Computed values

SCAN gives rhombohedral AlB3N2As2 (R3m) a density of states N(E) averaged over approximately EF ± 0.2 eV of 0.056 states/eV per atom.

PBE gives a 2D sheet of WSnS4 a density of states N(E) averaged over approximately EF ± 0.2 eV of 0.325 states/eV per atom.

LDA (VWN) gives ZrTi3N4 (Pm-3m) a density of states N(E) averaged over approximately EF ± 0.2 eV of 0.415 states/eV per atom.

PBE predicts that trigonal Sn2PdAu (P-3m1) has a density of states N(E) averaged over approximately EF ± 0.2 eV of 0.361 states/eV per atom and an average vF of 9.626 10⁵ m/s.

PBE gives CdCo3O4 (Pm-3m) (remark: not the ground state) a density of states N(E) averaged over approximately EF ± 0.2 eV of 1.511 states/eV per atom, a degree of spin polarisation around EF of -86.01 % and a largest atomic spin magnetic moment of 2.527 Bohr magnetons.

r2SCAN predicts that trigonal BTaC2 (P3m1) (at the lattice parameters of BVC2) has a density of states N(E) averaged over approximately EF ± 0.2 eV of 0.343 states/eV per atom.

PBEsol predicts that rhombohedral Sb2MnFeO6 (R3) (remark: not the ground state; doubtful) has a density of states N(E) averaged over approximately EF ± 0.2 eV of 0.482 states/eV per atom and a degree of spin polarisation around EF of -95.33 %.

PBEsol predicts that orthorhombic CuPd3 (Cmmm) (ε_biax = +1.6% in the (001) plane, all other strains zero) has a density of states N(E) averaged over approximately EF ± 0.2 eV of 1.153 states/eV per atom, an average vF of 3.249 10⁵ m/s and a half-trace of the in-plane stress tensor (compression negative) of 6.425 GPa.

rSCAN predicts that CaF2-type NiSi2 has a density of states N(E) averaged over approximately EF ± 0.2 eV of 0.273 states/eV per atom and an average vF of 6.787 10⁵ m/s.

PBE gives CuIn4 (C2/m) (at 6 GPa) a density of states N(E) averaged over approximately EF ± 0.2 eV of 0.426 states/eV per atom.

LDA predicts that Ba2FeTaO6 (P4/mmm) has a density of states N(E) averaged over approximately EF ± 0.2 eV of 0.264 states/eV per atom, a degree of spin polarisation around EF of -42.23 %, a G_VRH of 96.94 GPa, a Young's modulus E in the Hill approximation of 238.7 GPa, a second-order elastic constant C11 of 356.4 GPa and a second-order elastic constant C12 of 103.2 GPa.

PBEsol gives Hf2ZrSe3Te3 (P3m1) a density of states N(E) averaged over approximately EF ± 0.2 eV of 0.248 states/eV per atom.

PBEsol predicts that tetragonal NiMn3N (P4/mmm) (uniaxial [110] strain of +1%, laterally clamped) has a density of states N(E) averaged over approximately EF ± 0.2 eV of 0.940 states/eV per atom, a degree of spin polarisation around EF of 49.80 %, a largest atomic spin magnetic moment of 2.754 Bohr magnetons and an energy difference ΔE with respect to the unstrained lattice of 1.198 meV atom⁻¹.

AM05 predicts that Nb (Im-3m) has a density of states N(E) averaged over approximately EF ± 0.2 eV of 1.520 states/eV per atom and an average vF of 5.582 10⁵ m/s.

PBEsol predicts that a 2D sheet of TaZrHf2Se8 (uniaxial strain εyy = +1%, y in-plane and ⊥ shortest lattice vector) has a density of states N(E) averaged over approximately EF ± 0.2 eV of 0.315 states/eV per atom, an energy difference ΔE with respect to the unstrained lattice of 0.860 meV atom⁻¹ and a uniaxial membrane stress (negative in compression) of 0.696 N/m.

RPBE gives La2RuAlO6 (P4/mmm) a density of states N(E) averaged over approximately EF ± 0.2 eV of 0.279 states/eV per atom.

PBE predicts that AgCu2Sn (Fm-3m) (+3% biaxial strain in the (111) plane) has a density of states N(E) averaged over approximately EF ± 0.2 eV of 0.240 states/eV per atom, an average vF of 10.91 10⁵ m/s, an energy difference ΔE with respect to the unstrained lattice of 14.52 meV atom⁻¹ and a half-trace of the in-plane stress tensor (compression negative) of 4.691 GPa.

r2SCAN predicts that Hf4ZrN5 (R-3m) (+3% biaxial strain in the (010) plane, other dimensions held) has a density of states N(E) averaged over approximately EF ± 0.2 eV of 0.314 states/eV per atom.

LDA predicts that monoclinic Ru3PtGeSi3 (Pm) (at the lattice parameters of PtNi3GeSi3) has a density of states N(E) averaged over approximately EF ± 0.2 eV of 0.644 states/eV per atom.

PBE predicts that hexagonal Co6MoW (P-6m2) has a density of states N(E) averaged over approximately EF ± 0.2 eV of 0.720 states/eV per atom, a degree of spin polarisation around EF of -7.53 % and a largest atomic spin magnetic moment of 0.367 Bohr magnetons.

revTPSS predicts that trigonal PtNi3SeTe3 (P3m1) (remark: doubtful) has a density of states N(E) averaged over approximately EF ± 0.2 eV of 0.538 states/eV per atom.

RPBE+D3 gives hexagonal Na2LiH6 (P-62m) a density of states N(E) averaged over approximately EF ± 0.2 eV of 0.252 states/eV per atom.

LDA predicts that trigonal PtSnTaS6 (P3m1) (2 GPa) has a density of states N(E) averaged over approximately EF ± 0.2 eV of 0.229 states/eV per atom.

In the lab, Ti (P63/mmc) shows a shear modulus of 43.8 GPa (293 K), a Young's modulus of 110 GPa (hcp), a C11 of 162.4 GPa (single crystal) and a C12 of 92 GPa (α, hexagonal close-packed, single crystal, 298 K, adiabatic). rev-vdW-DF2 gives alpha-Ti (P63/mmc) a density of states N(E) averaged over approximately EF ± 0.2 eV of 1.085 states/eV per atom, an average vF of 2.736 10⁵ m/s, a G_VRH of 42.05 GPa, a Young's modulus E in the Hill approximation of 112.8 GPa, a second-order elastic constant C11 of 174.8 GPa and a second-order elastic constant C12 of 93.93 GPa.